Calculated properties

Hf4PtS8Se2 [Cm], sheet, 1 layer by DFT (PBE) -> ionization energy 5.97 eV
CdCl2-type CdBr2, 2D form, 1-layer by DFT (LDA) -> ionization energy 7.24 eV
zinc-blende BP [F-43m], (110) surface, 20.9 Å film by DFT (PBE) -> ionization energy 5.48 eV
LiBeAs, (100) surface slab, around 9 Å in thickness, indices relative to the ordered structure's axes, outermost Li exchanged for Ag by HSE06@PBE -> ionization energy 4.83 eV